{"formula": "Ca2La3", "sg": "R-3m", "xc": "r2SCAN", "mean imaginary dielectric constant ε₂ due to interband transitions at wavelengths of 800 to 2500 nm": 42}
{"formula": "FeGeAsO", "sg": "No. 26", "xc": "r2SCAN", "minimum iron–oxygen bond distance d_min [Å]": 1.92, "minimum germanium–oxygen bond distance d_min [Å]": 1.94, "minimum iron–arsenic bond distance d_min [Å]": 2.47}
{"formula": "RbPdH", "sg": "No. 63", "xc": "r2SCAN", "hull distance [meV per atom]": 0.0, "atomization energy per atom [eV/atom]": 2.65, "ρ_calc [g cm⁻³]": 4.40}
{"formula": "MoRu4Al3", "sg": "No. 123", "xc": "r2SCAN", "Im ε_inter at ħω = 3 eV": 27, "Im ε_inter at ħω = 5 eV": 9.4}